First-principles data

crystal  system  theory  remark  initial-state Bader charge of Co (no core hole) [e]  Co Bader charge (core-hole state, incl. hole charge) [e]
bare CoSi2(111), ending in a Si-Co-Si trilayer  surface Co atom (bonded to 7 Si, and to Si of the adsorbate; 0.5 Å below the adsorbate-free surface's top heavy atom; one of 2 alike) beside reacted trisilylamine (split into H7NSi3 (on Co and Si), H (on Co) and H (on Co and Si)), coverage 0.91 per nm²  r2SCAN on r2SCAN+rVV10 geometries  other products may be lower  -1.24  -0.92